compound  symmetry  method  remark  result
BaSrCa₂Te₄  P2/m  r²SCAN+rVV10  -  elastic stiffness C46 10.1 GPa
Sr2LaSi6  P6/mmm  r²SCAN  elastically unstable  elastic stiffness C11 67.6 GPa; elastic stiffness C12 82.8 GPa; elastic stiffness C13 40.2 GPa; elastic stiffness C33 106 GPa; elastic stiffness C44 52.1 GPa
Sr2CeO4  Pbam  r²SCAN  -  elastic stiffness C11 198 GPa; elastic stiffness C12 66.6 GPa; elastic stiffness C13 60.0 GPa; elastic stiffness C22 128 GPa; elastic stiffness C23 79.8 GPa; elastic stiffness C33 211 GPa
HoCu₄Au  F4̄3m  r²SCAN  -  elastic stiffness C11 200 GPa; elastic stiffness C12 103 GPa; elastic stiffness C44 43.8 GPa
Mg₂Au₂Zn  Immm  r²SCAN  -  elastic stiffness C44 19.4 GPa; elastic stiffness C55 10.6 GPa; elastic stiffness C66 44.3 GPa
SrVF₅  C2/c  r²SCAN+U  -  elastic stiffness C46 -10.8 GPa
La₄CoInSb  Cmcm  r²SCAN  -  elastic stiffness C44 17.2 GPa; elastic stiffness C55 32.5 GPa; elastic stiffness C66 21.0 GPa
Mg₃AgAu₂  P3̄m1  r²SCAN  -  elastic stiffness C11 145 GPa; elastic stiffness C12 61.3 GPa; elastic stiffness C13 46.1 GPa; elastic stiffness C33 162 GPa; elastic stiffness C44 26.9 GPa; elastic stiffness C14 -19.2 GPa
Ni6GaAl5  Cmmm  r²SCAN  -  elastic stiffness C44 129 GPa; elastic stiffness C55 130 GPa; elastic stiffness C66 36.3 GPa
Sc₃ZrC₂Se₂  P3m1  r²SCAN  -  elastic stiffness C11 257 GPa; elastic stiffness C12 69.6 GPa; elastic stiffness C13 68.3 GPa; elastic stiffness C33 262 GPa; elastic stiffness C44 96.6 GPa; elastic stiffness C14 -2.8 GPa
SnO  I4/m  r²SCAN+rVV10  elastically unstable  elastic stiffness C16 -1.4 GPa
ZrTi₄Ir  C2/m  r²SCAN  -  elastic stiffness C46 7.4 GPa
Sr10Fe5WMo4O30  P-1  r²SCAN+U  -  elastic stiffness C45 -5.1 GPa; elastic stiffness C46 -2.8 GPa; elastic stiffness C56 -2.5 GPa
Ba2PdGa10  I4/mmm  r²SCAN  -  elastic stiffness C11 104 GPa; elastic stiffness C12 31.9 GPa; elastic stiffness C13 44.0 GPa; elastic stiffness C33 111 GPa; elastic stiffness C44 27.1 GPa; elastic stiffness C66 31.9 GPa
Mg₂GaO₂(BO₃)  Pbam  r²SCAN  -  elastic stiffness C44 50.9 GPa; elastic stiffness C55 54.2 GPa; elastic stiffness C66 139 GPa
BaSrCuGe  R3m  r²SCAN+rVV10  -  elastic stiffness C11 51.6 GPa; elastic stiffness C12 8.7 GPa; elastic stiffness C13 6.2 GPa; elastic stiffness C33 39.3 GPa; elastic stiffness C44 2.1 GPa; elastic stiffness C14 1.7 GPa